InGaZnO4 (indium gallium zinc oxide) in No. 10, O_i-W_In associate, with an ordered cation distribution, In sublattice site surrounded by 6 O at 2.19 Å on average, net spin moment 1 μB when the charge is +2 and 0 μB when it is +1, in a metastable geometry when it is +2
functional: HISS
remark: one charge is never the lowest (negative U)
configuration-coordinate difference ΔQ between the q = +2 and q = +1 equilibrium geometries: 5.88 amu^½ Å
largest atomic displacement between the +2 and +1 charge states: 0.30 Å

O vacancy near the interface of SiO2 on Si3N4 (model 2), 4.2 Å deep in the a-SiO2 layer measured from interface 1, bonded to 2 Si
functional: HSE
remark: one site in one model; one charge is only metastable; this method missed its lab check; includes rebonding
configuration-coordinate difference ΔQ between the +2 and 0 charge states: 14.9 amu^½ Å

alpha-quartz silicon(IV) oxide in No. 154, Va_Si-Zr_Si associate, total magnetization (μB): 1 for q = +1, 0 for q = 0
functional: r²SCAN
configuration-coordinate difference ΔQ between the q = +1 and q = 0 equilibrium geometries: 4.06 amu^½ Å
largest atomic displacement between the +1 and 0 charge states: 0.26 Å

Si (elemental silicon), N_Si-Ge_Si associate, total magnetization (μB): 0 for q = +1, 1 for q = 0
functional: HSE
configuration-coordinate difference ΔQ between the q = +1 and q = 0 equilibrium geometries: 4.10 amu^½ Å
largest atomic displacement between the +1 and 0 charge states: 0.47 Å